Simulation summary

When Sr2NiAgSn4 (Amm2) is calculated with r²SCAN, the nickel electric field gradient (Vzz) is -2.31 ×10²¹ V/m², the EFG asymmetry (Ni) is 0.89, the Ni quadrupolar coupling magnitude is 9.06 MHz, the highest Ni NQR frequency is 5.09 MHz, the silver electric field gradient (Vzz) is -2.64 ×10²¹ V/m² and the EFG asymmetry (Ag) is 0.20.
We ran r2SCAN+rVV10 on K2Na2HgP2 (R-3m) and found that its potassium electric field gradient (Vzz) is 0.64 ×10²¹ V/m², its EFG asymmetry (K) is 0.00, its K quadrupolar coupling magnitude is 0.927 MHz, its highest K NQR frequency is 0.464 MHz, its sodium electric field gradient (Vzz) is 1.58 ×10²¹ V/m² and its EFG asymmetry (Na) is 0.00.
We ran r²SCAN on trechmannite AgAsS2 and found that its silver electric field gradient (Vzz) is -4.13 ×10²¹ V/m², its EFG asymmetry (Ag) is 0.69, its arsenic electric field gradient (Vzz) is -18.5 ×10²¹ V/m², its EFG asymmetry (As) is 0.24, its As quadrupolar coupling magnitude is 139 MHz and its highest As NQR frequency is 70.1 MHz.
When Sc2MgZrC (P4/mmm) is calculated with r²SCAN, the carbon electric field gradient (Vzz) is -0.60 ×10²¹ V/m² and the EFG asymmetry (C) is 0.00.
When SrNiIrAs2 (I-4m2) is calculated with r²SCAN, the strontium electric field gradient (Vzz) is -1.71 ×10²¹ V/m², the EFG asymmetry (Sr) is 0.00, the Sr quadrupolar coupling magnitude is 12.6 MHz, the highest Sr NQR frequency is 2.11 MHz, the nickel electric field gradient (Vzz) is -2.89 ×10²¹ V/m² and the EFG asymmetry (Ni) is 0.00.
When Na2PaTi2S6 (C2/m) is calculated with r²SCAN, the sodium electric field gradient (Vzz) is -0.40 ×10²¹ V/m², the EFG asymmetry (Na) is 0.22, the Na quadrupolar coupling magnitude is 1.01 MHz, the highest Na NQR frequency is 0.509 MHz, the titanium electric field gradient (Vzz) is 0.87 ×10²¹ V/m² and the EFG asymmetry (Ti) is 0.07.
When C10H10Cl2N2S2Zn (C2/c) is calculated with r2SCAN+rVV10, the chlorine electric field gradient (Vzz) is 10.2 ×10²¹ V/m², the EFG asymmetry (Cl) is 0.32, the Cl quadrupolar coupling magnitude is 20.1 MHz and the highest Cl NQR frequency is 10.2 MHz.
When SnIrSe3 (P21/m) is calculated with r2SCAN+rVV10, the tin electric field gradient (Vzz) is -4.36 ×10²¹ V/m² and the EFG asymmetry (Sn) is 0.47.
We ran r2SCAN+U on RbFeP2O7 (P21/c) and found that its rubidium electric field gradient (Vzz) is -3.60 ×10²¹ V/m², its EFG asymmetry (Rb) is 0.54, its Rb quadrupolar coupling magnitude is 11.6 MHz, its highest Rb NQR frequency is 6.09 MHz, its iron electric field gradient (Vzz) is 1.07 ×10²¹ V/m² and its EFG asymmetry (Fe) is 0.31.
When CsBiBe2Cl8 (R-3) is calculated with r2SCAN+rVV10, the cesium electric field gradient (Vzz) is 4.95 ×10²¹ V/m², the EFG asymmetry (Cs) is 0.00, the Cs quadrupolar coupling magnitude is 0.411 MHz, the highest Cs NQR frequency is 0.088 MHz, the bismuth electric field gradient (Vzz) is -0.40 ×10²¹ V/m² and the EFG asymmetry (Bi) is 0.00.
We ran r²SCAN on SrCa2Cu2Si2 (R-3m) and found that its silicon electric field gradient (Vzz) is 2.19 ×10²¹ V/m² and its EFG asymmetry (Si) is 0.00.
We ran r²SCAN on Ti6AuAs2 (P-62m) and found that its arsenic electric field gradient (Vzz) is 3.21 ×10²¹ V/m², its EFG asymmetry (As) is 0.00, its As quadrupolar coupling magnitude is 24.2 MHz and its highest As NQR frequency is 12.1 MHz.